Simulation summary

crystal  symmetry  system  theory  remark  result
As₂Cd₃I₂Mn  P3m1  spin-paired calculation  r²SCAN  -  density of states within about 0.4 eV of the Fermi level 0.539 states/eV per atom
Co-Pt-Al compound Co₃Pt₃Al₂  Fmmm  (001)-layered antiferromagnetic order  PBE  -  density of states within about 0.4 eV of the Fermi level 1.089 states/eV per atom; largest spin moment on one atom 1.200 μB
cobalt nickel silicide (CoNi₄Si₁₀)  R3̄m  uniaxial strain ε = -0.75% along [0001]  WC  -  density of states within about 0.4 eV of the Fermi level 0.223 states/eV per atom
tungsten molybdenum oxide (WMoO₅)  C2/m  ordered C2/m structure with 71% unlike-atom pairs  PBE  -  density of states within about 0.4 eV of the Fermi level 0.320 states/eV per atom
cubic MgO₄Ti₂  -  at p = 2.5 GPa  r²SCAN  -  density of states within about 0.4 eV of the Fermi level 0.570 states/eV per atom
La-Ag-Pb compound La₅AgPb₃  P6₃/mcm  (101̄0)-plane biaxial strain: +2.4%  r²SCAN  doubtful  density of states within about 0.4 eV of the Fermi level 0.853 states/eV per atom
Mo-Al compound MoAl₁₂  Im3̄  sheared by +2.25% between the [110] and [001] axes  PBEsol  -  density of states within about 0.4 eV of the Fermi level 0.321 states/eV per atom; energy relative to the unstrained cell 1.344 meV/atom; shear stress 1.230 GPa
cobalt nickel silicide (Co₃Ni₂Si₁₀)  R3̄m  uniaxial strain ε = -2% along [11̄00]  r²SCAN  -  density of states within about 0.4 eV of the Fermi level 0.209 states/eV per atom; energy relative to the unstrained cell 3.571 meV/atom; uniaxial stress, positive in tension -4.663 GPa
hafnium tungsten molybdenum nitride (Hf₂WMo₃N₆)  P3m1  ε = +1.6% along [0001], all other strain components zero  vdW-DF2  -  density of states within about 0.4 eV of the Fermi level 0.419 states/eV per atom
GePd₂Pt₂Si  Cm  uniaxial strain ε = +2.4% along [010]  PBEsol  -  density of states within about 0.4 eV of the Fermi level 0.346 states/eV per atom; uniaxial stress, positive in tension 2.282 GPa
Mg-Sc compound MgSc  R3̄m  -  PBEsol  -  density of states within about 0.4 eV of the Fermi level 1.074 states/eV per atom
Ir2Co3AgAl6  P-3m1  -  SCAN  -  density of states within about 0.4 eV of the Fermi level 0.423 states/eV per atom
CN₅Nb₅Zr  P3m1  at p = 8 GPa  r²SCAN  -  density of states within about 0.4 eV of the Fermi level 0.393 states/eV per atom
molybdenum rhenium sulfide (MoReS₄)  P3̄m1  -  r²SCAN+rVV10  -  density of states within about 0.4 eV of the Fermi level 0.430 states/eV per atom
AgFeO2  C2/m  -  PBEsol  -  density of states within about 0.4 eV of the Fermi level 0.751 states/eV per atom; largest spin moment on one atom 1.438 μB
zirconium ditelluride  P6₃/mmc  -  PBE+D3(BJ)  -  density of states within about 0.4 eV of the Fermi level 0.492 states/eV per atom; energy relative to the Cmce structure 95.35 meV/atom
HfMo2N3  C2/m  +2.4% biaxial strain in the (010) plane  PBEsol  -  density of states within about 0.4 eV of the Fermi level 0.374 states/eV per atom; energy relative to the unstrained cell 24.75 meV/atom; mean in-plane stress, positive in tension 15.46 GPa
Mo6SnS8  R-3  +1.6% biaxial strain in the (10-10) plane, other dimensions held  PBE  doubtful  density of states within about 0.4 eV of the Fermi level 0.479 states/eV per atom
B₇N₄P₃  R3m  (0001)-plane biaxial strain: -1.5%  PBE  -  density of states within about 0.4 eV of the Fermi level 0.057 states/eV per atom
hafnium vanadium sulfide (Hf₃VS₈)  P2/m  -  r²SCAN+rVV10  -  density of states within about 0.4 eV of the Fermi level 0.224 states/eV per atom; spin polarisation near the Fermi level 79.68 %; largest spin moment on one atom 1.263 μB
Ni-Li-Al compound Ni₁₂LiAl₃  P4/mmm  -  PBE  -  density of states within about 0.4 eV of the Fermi level 0.976 states/eV per atom; spin polarisation near the Fermi level -34.81 %; largest spin moment on one atom 0.525 μB
hafnium titanium carbide (HfTi₆C₇)  R3̄m  at p = 12 GPa  LAK  -  density of states within about 0.4 eV of the Fermi level 0.126 states/eV per atom
titanium molybdenum chromium nitride (TiMo₄Cr₃N₈)  P3m1  at p = 2 GPa  PBEsol  -  density of states within about 0.4 eV of the Fermi level 0.533 states/eV per atom
ReS₂Se₂Sn  P3m1  (0001)-plane biaxial strain: -3%  r²SCAN+D3(BJ)  -  density of states within about 0.4 eV of the Fermi level 0.487 states/eV per atom; energy relative to the unstrained cell 27.38 meV/atom; mean in-plane stress, positive in tension -6.591 GPa
C₄Si₂TaZr₅  P3̄m1  fixed TaTi₅C₄Si₂ cell  LDA  -  density of states within about 0.4 eV of the Fermi level 0.258 states/eV per atom
TiCo6Pb3Si3  P3m1  on the lattice of TiCo6Ge3Si3  AM05  -  density of states within about 0.4 eV of the Fermi level 0.754 states/eV per atom
V3ZrSe6Te2  Pm  -  LDA  -  density of states within about 0.4 eV of the Fermi level 0.671 states/eV per atom; spin polarisation near the Fermi level 13.03 %; largest spin moment on one atom 0.981 μB
Co₅O₁₂Sb  C2/m  sheared by +1.5% between the [010] and [001] axes  PBE+D3(BJ)  -  density of states within about 0.4 eV of the Fermi level 0.619 states/eV per atom; spin polarisation near the Fermi level -68.63 %; largest spin moment on one atom 0.679 μB; energy relative to the unstrained cell 0.099 meV/atom; shear stress 0.191 GPa
tungsten niobium silicide (W₃NbSi₈)  C2/m  -  PBEsol  -  density of states within about 0.4 eV of the Fermi level 0.223 states/eV per atom
InCuO  P2/c  +3% uniaxial strain along [100]  PBEsol  -  density of states within about 0.4 eV of the Fermi level 0.244 states/eV per atom; energy relative to the unstrained cell 0.899 meV/atom
cadmium zinc oxide (Cd₂ZnO₃)  P6̄m2  -  r²SCAN  -  density of states within about 0.4 eV of the Fermi level 0.128 states/eV per atom
hafnium tantalum tungsten nitride (Hf₃Ta₂WN₆)  P6̄  uniaxial strain ε = +2.4% along [11̄00]  PBE  -  density of states within about 0.4 eV of the Fermi level 0.236 states/eV per atom; energy relative to the unstrained cell 7.785 meV/atom; uniaxial stress, positive in tension 8.812 GPa